amorphous Ga-Zn mixed oxide with a molar Ga-to-Zn ratio of 1:1, O atom (bonded to 2 Ga and 1 Zn at 1.81 to 1.98 Å), defect-free, quenched sample 1 / HSE06 on r2SCAN geometries (remark: such values missed their lab check; a learned potential made the glass) / ¹⁷O NMR quadrupolar coupling parameter C_Q 4.99 MHz
wurtzite AlN(0001) capacitor with short-circuited Cr(110) electrodes, 8 cation planes thick, bcc Cr strained to fit the film, abrupt single-domain model / PBEsol with a finer k-mesh on r2SCAN+rVV10 geometries (remark: the same calculation in HSE06 missed its lab check) / n-type Schottky barrier with polarisation pointing away from the interface 1.72 eV / electron SBH at the interface on the head side of the polarization vector 2.48 eV / p-type SBH (polarization away from the interface) 2.52 eV / Φp (P pointing toward the interface) 1.76 eV
amorphous Si3N4 with 4.3×10¹⁴ cm⁻² NH2 and 4.3×10¹⁴ cm⁻² NH, reaction N-H* + Hf(NMe2)4 → N-Hf(NMe2)3* + HNMe2 (Hf(NMe2)4 = tetrakis(dimethylamido)hafnium), 1.16 nm² cell / optB88-vdW//r2SCAN+rVV10 (remark: r2SCAN+rVV10 missed its lab check on barriers; crowded by its periodic images; its edge-sharing tetrahedra may be unusually reactive; one patch of a glass that a learned potential made; the slab has a lower form) / apparent activation energy relative to the separated reactants -0.94 eV
clean GaAs(001)-c(4×4)β surface, neutral Sn atom on Ga's site, 1.28 nm² cell / HSE06-D3(BJ)//r2SCAN+rVV10 (remark: r2SCAN+rVV10 missed its lab check; its electronic state is in doubt) / segregation energy from the ninth atomic layer to the third atomic layer (negative if favourable) -0.77 eV / segregation energy from the ninth atomic layer to the fifth atomic layer (negative if favourable) -0.37 eV / segregation energy from the ninth atomic layer to the seventh atomic layer (negative if favourable) -0.18 eV
isolated Co⁰–Cu⁰ atom pair, lowest electronic state found, relative to the separate atoms / scalar-relativistic r2SCAN (remark: not checked against measurements; r2SCAN's free Co atom has a configuration that isn't the lowest in CCSD(T)) / potential energy of interaction with the atoms 1.5 Å apart 5.419 eV / potential energy of interaction with the atoms 1.6 Å apart 2.415 eV / potential energy of interaction with the atoms 1.8 Å apart -0.643 eV / potential energy of interaction with the atoms 2 Å apart -1.738 eV
Si, Ge_Si–C_i, charge +1, spin 1/2, about Cs symmetry, nucleus: Si with 4 Si at 2.29 to 2.36 Å, 3.39 Å from the atom with the most spin, mean of 2 alike / PBEsol on HSE06 geometries (remark: sensitive to the k-mesh; rough, as it's sensitive to the k-mesh; the isotropic part lacks core polarization) / ²⁹Si isotropic hyperfine coupling constant -23.1 MHz / axial component b of the ²⁹Si hyperfine tensor (A∥ = a + 2b) -1.74 MHz
unsupported (100) thin film of brookite-phase TiO2 with 2 cation layers, indexed on a 9.2 × 5.4 × 5.1 Å cell, bare / one-shot HSE06 on r2SCAN+rVV10 orbitals and geometries (remark: not checked against measurements; the film left that phase as it relaxed, and what it became depends on the search) / slab energy in excess of the bulk crystal divided by the total area of both surfaces 0.643 J/m2
gas-phase reaction Sb(SiMe3)3 + HF → Sb(SiMe3)2F + SiHMe3 / CCSD(T)//PBE0-D3(BJ) (remark: not checked against measurements; the barrier from the reactants' complex may be much higher) / enthalpy of activation at 298 K (one step, relative to separated reactants) 205.5 kJ mol⁻¹
reaction H2O* + O* → 2 OH* on Al-terminated γ-TiAl(110) / r2SCAN+rVV10//rev-vdW-DF2 (remark: not checked against measurements; the slab's lower magnetic state isn't used) / energy of reaction with all species adsorbed separately 0.08 eV
monoclinic HfO2(-111) hydroxylated to 2.3 bridged and 2.3 terminal OH groups/nm², N atom (in C9H24HfN3O3; bonded to 2 C and Hf, and to Hf of the surface; one of 2 alike) of the adsorbed product of the step O-Hf(NEtMe)3* + O3 → O-Hf(NEtMe)2(NMeCHMe-OOOH)* (earlier: Hf(NEtMe)4 binds at O-H and loses NEtMe as HNEtMe), coverage 0.76 per nm² / r2SCAN ΔSCF on r2SCAN+rVV10 geometries (remark: not checked against measurements; the product may have lower forms) / EB(N 1s) − EB(N 1s of N bonded to 2 C and one Hf in gaseous TEMAH) 0.45 eV / initial-state contribution to the N 1s core-level shift relative to N bonded to 2 C and Hf in gas-phase Hf(NEtMe)4 1.46 eV / contribution of final-state effects to the N 1s XPS shift relative to nitrogen bonded to 2 C and Hf in gaseous tetrakis(ethylmethylamido)hafnium -1.01 eV
wurtzite AlN with Zn on 8.33% of the cation sites and Hf on 8.33% of the cation sites, (0001) film at 0% biaxial strain, one quasi-random Al40Zn4Hf4N48 cell / DFT-PBEsol (remark: not checked against measurements) / static dielectric tensor component ε11 = ε22 at constant strain (3 ∥ c) 9.10 / ε33^S (static) 12.20
3C-CSi, Cd_Si defect, charge -2, no free-carrier scattering / PBEsol (partly with r2SCAN force constants) + T-matrix and Boltzmann transport (remark: the same calculation in r2SCAN missed its lab check on dopants that give free carriers; the defect's scattering is probably a little low; may not be converged in the phonon mesh; from a small supercell, whose images affect the defect strongly) / threshold defect concentration (10% decrease in lattice thermal conductivity κ_lat, 300 K) 1.7e+18 cm^-3 / threshold defect concentration (50% decrease in lattice thermal conductivity κ_lat, 300 K) 5.1e+19 cm^-3
Si vacancy near the interface of SiO2 on the polar faces of 4H-SiC (model 4), 3.8 Å into the 4H-SiC from interface 2, the C face, (000-1), of 4H-SiC against SiO2, at a site bonded to 4 C / DFT-r2SCAN (remark: one site in one model; the same calculation in HSE06 missed its lab check) / Hubbard U of the defect level, U_eff, with q = -2 as the middle charge state 0.47 eV / Hubbard U of the defect level, U_eff, with q = -3 as the middle charge state 0.48 eV
an isolated pair of neutral Fe and Se atoms, lowest electronic state found, the interaction energy over the bare nuclei's repulsion / scalar-relativistic r2SCAN (remark: not checked against measurements) / screening function χ at an internuclear separation of 1.2 Å 0.00362 / screening function χ at an internuclear separation of 1.3 Å 0.00236 / screening function χ at an internuclear separation of 1.4 Å 0.00145 / screening function χ at an internuclear separation of 1.5 Å 0.000787 / screening function χ at an internuclear separation of 1.6 Å 0.000307 / screening function χ at an internuclear separation of 1.8 Å -0.000268
BH(ads) on F-precovered Ir(211) with an F areal density of 14.6 × 10^14 cm⁻², 1.09 nm² cell / RPBE//rev-vdW-DF2 (remark: the same calculation in rev-vdW-DF2 missed its lab check on clean surfaces; the layer rearranges into a higher form than its reference, and a lower one may exist; the layer has a lower arrangement that the search missed) / formation energy relative to BH3(g) and H2(g) -0.61 eV / shift in adsorption energy vs. the clean surface (positive if weaker) 1.58 eV
gas-phase reaction PdOBr⁻ → PdO⁻ + Br / ωB97M-V//ωB97X-D3(BJ) (remark: not checked against measurements) / energy of dissociation at 0 K 4.22 eV